* polar α-In2Se3-type monolayer Al2Se3 covered with a monolayer of HfSe2, 1×1 on 1×1 cells, the polar layer strained to fit: r2SCAN+rVV10 (remark: not checked against measurements) magnitude of the electrostatic potential step across a lone α-In2Se3-type Al2Se3 layer on this lattice 1.948 V